We ran r2SCAN on C36 Laves phase TiCr2 (relaxed using the r2SCAN functional) and found that its areal ballistic conductance for transport normal to the (0001) plane is 0.416 ×10¹⁵ S/m², its areal ballistic conductance for transport normal to the (10-10) plane is 0.461 ×10¹⁵ S/m², its areal ballistic conductance for transport normal to the (11-20) plane is 0.464 ×10¹⁵ S/m² and its areal ballistic conductance for transport normal to the (10-11) plane is 0.466 ×10¹⁵ S/m². We ran HSE06 on gamma-MoNi3 (axes labelled so that a is shorter than b) (remark: not checked against measurements; this method has a lower state, which isn't used) and found that its areal ballistic conductance for transport normal to the (001) plane is 0.408 ×10¹⁵ S/m², its areal ballistic conductance for transport normal to the (100) plane is 0.409 ×10¹⁵ S/m², its areal ballistic conductance for transport normal to the (010) plane is 1.21 ×10¹⁵ S/m², its areal ballistic conductance for transport normal to the (110) plane is 0.813 ×10¹⁵ S/m², its areal ballistic conductance for transport normal to the (101) plane is 0.428 ×10¹⁵ S/m² and its areal ballistic conductance for transport normal to the (011) plane is 0.839 ×10¹⁵ S/m². When V3B4 (Immm) is calculated with r²SCAN + SOC (remark: not checked against measurements), the areal ballistic conductance for transport normal to the (111) plane is 0.802 ×10¹⁵ S/m² and the orientation-averaged ballistic conductance per unit area is 0.798 ×10¹⁵ S/m². We ran r2SCAN on MAX-phase Nb2GaC (relaxed using the r2SCAN functional) and found that its areal ballistic conductance for transport normal to the (0001) plane is 0.366 ×10¹⁵ S/m², its areal ballistic conductance for transport normal to the (10-10) plane is 0.637 ×10¹⁵ S/m², its areal ballistic conductance for transport normal to the (11-20) plane is 0.636 ×10¹⁵ S/m² and its areal ballistic conductance for transport normal to the (10-11) plane is 0.633 ×10¹⁵ S/m². We ran LAK on the rhenium boride Re3B (#63) (r2SCAN cell and atomic positions, with b > c > a) and found that its areal ballistic conductance for transport normal to the (001) plane is 0.843 ×10¹⁵ S/m², its areal ballistic conductance for transport normal to the (100) plane is 0.914 ×10¹⁵ S/m², its areal ballistic conductance for transport normal to the (010) plane is 0.518 ×10¹⁵ S/m², its areal ballistic conductance for transport normal to the (110) plane is 0.892 ×10¹⁵ S/m², its areal ballistic conductance for transport normal to the (101) plane is 0.929 ×10¹⁵ S/m² and its areal ballistic conductance for transport normal to the (011) plane is 0.772 ×10¹⁵ S/m². We ran r²SCAN + SOC on La2Sn5 (Cmmm) (r2SCAN structure, axes a < c < b) and found that its areal ballistic conductance for transport normal to the (111) plane is 0.265 ×10¹⁵ S/m². We ran HSE06 on LaMg2Pd (Cmcm) (r2SCAN structure, axes a < c < b) and found that its areal ballistic conductance for transport normal to the (111) plane is 0.403 ×10¹⁵ S/m². When the Pd-Sn compound PdSn (#62) (relaxed using the r2SCAN functional, b the shortest axis and c the longest) is calculated with PBEsol, the areal ballistic conductance for transport normal to the (111) plane is 0.470 ×10¹⁵ S/m². We ran PBEsol on Cu3SbS4 (Pmn21) (r2SCAN structure, axes c < b < a) (remark: its Fermi surface is small, so slight doping could change this greatly; it has a gap, or nearly one, in some functional, so may be no metal) and found that its areal ballistic conductance for transport normal to the (001) plane is 0.0261 ×10¹⁵ S/m², its areal ballistic conductance for transport normal to the (100) plane is 0.0382 ×10¹⁵ S/m², its areal ballistic conductance for transport normal to the (010) plane is 0.0276 ×10¹⁵ S/m², its areal ballistic conductance for transport normal to the (110) plane is 0.0322 ×10¹⁵ S/m², its areal ballistic conductance for transport normal to the (101) plane is 0.0308 ×10¹⁵ S/m² and its areal ballistic conductance for transport normal to the (011) plane is 0.0263 ×10¹⁵ S/m². When the Ni-Ti-In compound Ni2TiIn (#225) (relaxed using the r2SCAN functional) is calculated with r2SCAN (remark: the lattice has imaginary phonons at 295 K in one or more functionals), the areal ballistic conductance for transport normal to the (001) plane is 0.658 ×10¹⁵ S/m², the areal ballistic conductance for transport normal to the (110) plane is 0.727 ×10¹⁵ S/m² and the areal ballistic conductance for transport normal to the (111) plane is 0.776 ×10¹⁵ S/m². When the Pt-Al compound Pt2Al (#62) (relaxed using the r2SCAN functional, b the shortest axis and c the longest) is calculated with PBEsol, the areal ballistic conductance for transport normal to the (001) plane is 0.536 ×10¹⁵ S/m², the areal ballistic conductance for transport normal to the (100) plane is 0.365 ×10¹⁵ S/m², the areal ballistic conductance for transport normal to the (010) plane is 0.478 ×10¹⁵ S/m², the areal ballistic conductance for transport normal to the (110) plane is 0.445 ×10¹⁵ S/m², the areal ballistic conductance for transport normal to the (101) plane is 0.428 ×10¹⁵ S/m² and the areal ballistic conductance for transport normal to the (011) plane is 0.509 ×10¹⁵ S/m². When LaRh3 (P63/mmc) (r2SCAN structure) is calculated with HSE06, the areal ballistic conductance for transport normal to the (0001) plane is 0.473 ×10¹⁵ S/m², the areal ballistic conductance for transport normal to the (10-10) plane is 0.544 ×10¹⁵ S/m², the areal ballistic conductance for transport normal to the (11-20) plane is 0.570 ×10¹⁵ S/m² and the areal ballistic conductance for transport normal to the (10-11) plane is 0.553 ×10¹⁵ S/m².